Computed values

Within DFT (PBE), Fe3Ga3N4Cl4 (Imm2) (+2.4% biaxial strain in the (001) plane) is found to have an electronic density of states near the Fermi level (within about 0.4 eV) of 0.423 states/eV per atom, a spin polarization near the Fermi level of -16.42 % and a maximum atom-resolved spin moment of 3.312 μ_B. Within DFT-LDA, NbSn2 (Fddd) (+1.2% uniaxial strain along [001]) is found to have an electronic density of states near the Fermi level (within about 0.4 eV) of 0.535 states/eV per atom.